DFT results

With GGA-PBEsol, we obtain for HfSiC₂ in P3m1 (uniaxially strained by -0.8% along [11̄00]) a mean transverse strain of 0.249 %.
With r²SCAN, we obtain for ZrSiC2 in P3m1 (+1.2% uniaxial strain along [11-20]) a mean transverse strain of -0.352 %.
With GGA-PBEsol, we obtain for wurtzite AlN in P6₃mc (uniaxially strained by -0.75% along [112̄0]) a mean transverse strain of 0.189 %.
Calculations on Sc2AlN3 in I4/mmm (+4.5% uniaxial strain along [001]) with GGA-PBEsol yield a mean transverse strain of -0.991 %.
With GGA-PBEsol, we obtain for Cd₂SSe in P4̄m2 (uniaxially strained by +2% along [001]) a mean transverse strain of -0.832 %.
With GGA-PBEsol, we obtain for HgBeS₂ in R3m (uniaxially strained by +1.2% along [0001]) a mean transverse strain of -0.443 %.
Calculations on CaC₂-I (uniaxially strained by -1.5% along [110]) with r²SCAN yield a mean transverse strain of 0.190 %.
Calculations on TiSiC₂ in P3m1 (uniaxially strained by +2.25% along [112̄0]) with r²SCAN yield a mean transverse strain of -0.721 %.
With GGA-PBEsol, we obtain for ZrLi₂N₂ in P3̄m1 (uniaxially strained by -1% along [112̄0]) a mean transverse strain of 0.208 %.
Calculations on calcite CaCO₃ in R3̄c (uniaxially strained by +1.5% along [0001]) with GGA-PBEsol yield a mean transverse strain of -0.398 %.
With r²SCAN, we obtain for PdK₂Br₄ in P4/mmm (uniaxially strained by +3% along [001]) a mean transverse strain of -0.533 %.
Calculations on Zn₂MgO₃ in I4̄m2 (uniaxially strained by +3% along [001]) with GGA-PBEsol yield a mean transverse strain of -1.246 %.
With GGA-PBEsol, we obtain for shandite-type Ni3Sn2S2 in R-3m (-1.2% uniaxial strain along [0001]) a mean transverse strain of 0.432 %.
With GGA-PBEsol, we obtain for ZnBeSeTe in R3m (uniaxially strained by +2% along [0001]) a mean transverse strain of -0.480 %.
Calculations on gamma-CuTi-type AgZr (uniaxially strained by +2.4% along [110]) with GGA-PBEsol yield a mean transverse strain of -0.674 %.
With GGA-PBEsol, we obtain for Al₂LaGe₂ in P3̄m1 (uniaxially strained by -2% along [0001]) a mean transverse strain of 0.704 %.
With GGA-PBEsol, we obtain for LiBC in P6₃/mmc (uniaxially strained by +0.5% along [11̄00]) a mean transverse strain of -0.033 %.
With GGA-PBEsol, we obtain for 6H-SiC (uniaxially strained by +1.5% along [0001]) a mean transverse strain of -0.132 %.
Calculations on SnGaSrH in P3m1 (uniaxially strained by +4.5% along [0001]) with r²SCAN yield a mean transverse strain of -0.510 %.
Calculations on AlScN₂ in R3m (uniaxially strained by +0.5% along [11̄00]) with GGA-PBEsol yield a mean transverse strain of -0.142 %.
Calculations on L10 AlTi (uniaxially strained by +2% along [110]) with GGA-PBEsol yield a mean transverse strain of -0.637 %.
Calculations on AlB2-type NbB₂ (uniaxially strained by +1% along [0001]) with GGA-PBEsol yield a mean transverse strain of -0.249 %.
Calculations on hexagonal HfB₂ (uniaxially strained by -2.4% along [0001]) with GGA-PBEsol yield a mean transverse strain of 0.489 %.
Calculations on ScInN2 in P-4m2 (+2.4% uniaxial strain along [001]) with GGA-PBEsol yield a mean transverse strain of -0.940 %.
Calculations on AlGaP₂ in P3m1 (uniaxially strained by +1% along [0001]) with GGA-PBEsol yield a mean transverse strain of -0.187 %.
Calculations on Nb2AlC MAX phase in P63/mmc (+3.6% uniaxial strain along [0001]) with GGA-PBEsol yield a mean transverse strain of -0.924 %.
With GGA-PBEsol, we obtain for wurtzite ZnO in P63mc (+2.25% uniaxial strain along [0001]) a mean transverse strain of -0.764 %.
With GGA-PBEsol, we obtain for CuAu-I AlGaAs₂ (uniaxially strained by +1.6% along [001]) a mean transverse strain of -0.501 %.
Calculations on 2H-NbLiS₂ in P6₃/mmc (uniaxially strained by -1% along [0001]) with GGA-PBEsol yield a mean transverse strain of 0.172 %.
With GGA-PBEsol, we obtain for Al₂InBN₄ in P4̄2m (uniaxially strained by +2% along [001]) a mean transverse strain of -0.618 %.
Calculations on hexagonal NiS (uniaxially strained by -1.6% along [11̄00]) with GGA-PBEsol yield a mean transverse strain of 0.683 %.